Computed values

1. Sn3Si15Ge16Sb2 (Cm), middle pair: DFT (LDA) (remark: doubtful: it includes the strain energy of another functional's geometry) interaction energy of the pair (negative for attraction) -0.053 eV